Within CCSD(T)//ωB97X-D3(BJ), loss of neutral CF$_3$ on electron ionization of gas-phase P(CF$_3$) to leave P⁺ and 2 free electrons (remark: not checked against measurements) is found to have a thermochemical threshold energy at 0 K of 13.03 eV.
Within r2SCAN+rVV10, the etch step (*O)2Si(CH3)2 + HF(g) + H2O(g) → (*O)SiF(CH3)2 + *OH + H2O(g) (HF breaking the Si-O back bond, with H2O as the proton's relay) on amorphous SiO$_2$ surface bearing 4.1 Si-CH$_3$ groups per square nanometer (at the Si that starts bonded to O at 1.64, O at 1.65, C at 1.84 and C at 1.85 Å, whose 1.65 Å bond breaks, 1.45 nm² cell) (remark: not checked against measurements; may include the release of crowding strain; one patch of a glass that a learned potential made; one site of one small amorphous model) is found to have a reaction energy (from the separated reactants to the separated products) of -0.70 eV and a reaction energy (from the separated reactants to the adsorbed products, before desorption) of -0.95 eV.
Within HSE06 at r2SCAN's lattice, an interstitial hydrogen atom neighboring an interstitial hydrogen atom in sapphire (Al$_2$O$_3$) (charge 0, Ci symmetry, local vibrational mode: the highest of 5, mainly a stretch of H-H) is found to have a harmonic wavenumber of 4746 cm-1.
An O atom (bonded to 1 H at 0.97 Å, 1 Hf at 2.08 Å and 1 Zr at 2.20 Å; bonded to the added H; 3.2 Å into the orthorhombic Hf0.5Zr0.5O2 from the interface) at interstitial H (charge +1; 2.2 Å into the orthorhombic Hf0.5Zr0.5O2 from the interface) in a stack of layer of (100)-oriented o-Hf$_{0.5}$Zr$_{0.5}$O$_2$ with an amorphous SiO$_2$ underlayer was studied in r2SCAN ΔSCF on HSE06 geometries (remark: atoms' shifts narrowly missed their lab check; one small model of the interface; the alloy is an ordered stand-in), where its core-level O 1s binding-energy shift (relative to the mean line inside the orthorhombic Hf0.5Zr0.5O2 without the defect) equals 1.44 eV.